HSE06 hybrid DFT predicts that Ge4SiS6 (Cc) has a computed bandgap energy of 2.22 eV. G0W0 with spin-orbit coupling predicts that delafossite AuAlO2 (#166) has a computed bandgap energy of 1.71 eV.